Calculated properties

ZrHf2C2N (C2/m) by vdW-DF-C09 (remark: doubtful: it includes the strain energy of another functional's geometry) → energy of mixing ΔE_mix (reference states: Hf2ZrN3 and Hf2ZrC3, both in space group C2/m) -55.96 meV/atom